Simulation summary

| formula | space group | system | theory | remark | result |
|---|---|---|---|---|---|
| HfTa3Si2 | Cmmm | (201) surface | r²SCAN | - | surface energy 2.71 J/m2 |
| MgCo10Zn4Si5 | No. 87 | (120)-oriented surface | r²SCAN | - | r2SCAN-calculated hydrogen adsorption energy ΔE_H -0.93 eV |
| SrNi7Al8 | No. 123 | (001)-oriented surface, spin polarization neglected | r²SCAN | - | WF 2.13 eV |
| SrCaBN2Cl | Pnma | - | r²SCAN | - | G 22 GPa; Young's modulus 59 GPa |
| CaTi4Sn3O12 | No. 59 | - | r²SCAN | - | bulk elastic modulus 70 GPa |
| CrV2O5 | No. 63 | - | r²SCAN | - | G 89 GPa; Young's modulus 233 GPa |
| Hf2HTe | No. 129 | (001)-oriented surface, slab: large | BEEF-vdW, on RPBE's structures | - | energy of adsorption Ead of hydrogen at the BEEF-vdW level -0.40 eV; energy of adsorption Ead of sulfur at the BEEF-vdW level 1.05 eV; E_ads(H) − E_ads(S) (BEEF-vdW) -1.44 eV |
| ZrZnIn | P63/mmc | (11-20) surface, slab: large | RPBE | - | RPBE adsorption energy of H -0.76 eV; CO adsorption energy (RPBE) -1.59 eV; RPBE adsorption energy of H relative to that of CO 0.82 eV |
| MgGa3GeP5 | I-42d | - | r²SCAN | - | V/N 20.9 Å3/atom |
| GdSc3S6 | No. 11 | - | HSE | - | computed direct band gap 1.43 eV |
| Ca4Ru6O19 | I23 | - | r²SCAN | - | computed direct band gap 0.66 eV |
| KSc2Os | No. 129 | - | r²SCAN | - | V/N 35.8 Å3/atom |
| KSrSc6Au8Ge8 | No. 156 | - | r²SCAN | - | V/N 20.5 Å3/atom |
| Ca16Pt7 | No. 225 | element: Pt | r²SCAN | - | E_surf for the lowest-energy termination of the most easily formed face 0.52 J/m2; work function ϕ of the energetically favoured termination of the easiest-to-form crystal face 2.72 eV; proportion of platinum on the lowest-energy crystal face as viewed from above 23 % |
| Zn6As3Br2Cl | No. 24 | (103)-oriented surface | r²SCAN+rVV10 | - | surface energy 0.43 J/m2 |
| InSn2S6 | No. 164 | - | r²SCAN+rVV10 | - | crystal density 4.40 g/cm³; ΔE vs. competing phases 132 meV atom⁻¹; E_coh per atom 3.55 eV atom⁻¹; DOS at EF 0.43 per eV per atom |
| Sn32GeS7F48 | No. 146 | - | optB86b-vdW | - | crystal density 4.97 g/cm³; ΔE vs. competing phases 71 meV atom⁻¹ |
| GdAg7CdSn3Te4Se8 | No. 1 | - | r²SCAN+rVV10 | the magnetic order is undecided | largest atomic magnetic moment 6.97 Bohr magnetons; saturation magnetization 0.12 T; energy by which FM order is favored over the best competing order 0.0 meV per magnetic atom |
| LiGdHg7Zn7Se8S8 | No. 8 | - | r²SCAN+rVV10 | - | computed band-gap energy 0.87 eV |
| CaLu5Sc5SiO18 | No. 7 | - | r²SCAN0 | - | formation enthalpy -3.74 eV atom⁻¹ |
| VNiPt | Imm2 | (110) surface, no spin | r²SCAN | - | surface energy 2.25 J/m2 |
| Pb8Mo7O28(AsO4) | No. 81 | - | r²SCAN | - | G 25 GPa; Young's modulus 67 GPa |
| BaAg2GeS4 | I222 | - | r²SCAN | - | computed direct band gap 1.15 eV |
| KSc2Ti6C8 | No. 65 | - | r²SCAN | - | V/N 14.1 Å3/atom |
| YScSn | No. 139 | - | GGA-PBEsol | - | V/N 25.6 Å3/atom |
| Pd3Cu21Ag2Au10 | No. 12 | (001)-oriented surface | GGA-PBEsol | - | surface energy 0.98 J/m2 |
| CaLaN3 | Cm | (111) surface | r²SCAN | - | surface energy 0.68 J/m2 |
| SnCl4 (tin tetrachloride) | No. 14 | (111)-oriented surface | r²SCAN+rVV10 | - | surface energy 0.10 J/m2 |
| monoclinic MoO2 | P21/c | (010) surface | r²SCAN | on (010), nearest to Mo and O | kinetic barrier to dissociative adsorption of H2 gas with the r2SCAN meta-GGA 0.46 eV; DFT-r2SCAN reaction barrier for H2 dissociation from the adsorbed molecular precursor 0.75 eV; transition-state energy ETS for dissociative adsorption of H2 (r²SCAN) 0.46 eV; r2SCAN energy of H2 fragments coadsorbed on neighboring sites -0.06 eV |
| Ru2PtGa4 | No. 38 | - | r²SCAN | - | V/N 14.0 Å3/atom |
| MgCoCrO4 | No. 91 | - | r²SCAN | - | V/N 10.1 Å3/atom |
| KCa2Ta3O10 | No. 2 | - | r²SCAN | - | crystal density 6.13 g/cm³; ΔE vs. competing phases 22 meV atom⁻¹; E_coh per atom 6.76 eV atom⁻¹ |